{"compound": "La3BiS3", "space_group": "P213", "method": "r²SCAN+rVV10", "shear modulus [GPa]": 25, "modulus of elasticity [GPa]": 66}